YPd2Sn2 [P4/nmm], (100) surface, 4.4 Å thick film
functional: r2SCAN+SOC
calculated Eg: 0.0 eV

Y4PdZn2Al, thin film exposing the (10-10) face, ~7 Å slab cut parallel to {211} of the cubic parent structure, with Sn occupying the outermost Al sites
functional: HSE
calculated Eg: 0.0 eV

Ni5Al [P-62m], (10-10) surface, 11.2 Å thick film
functional: HISS
remark: doubtful
work function Φ: 4.2 eV

Ga2Al3As3Sb2 [I-4m2], (100) surface, 4.2 Å thick film
functional: GAM
remark: doubtful: it includes the strain energy of another functional's geometry
surface energy γ: 0.4 J/m²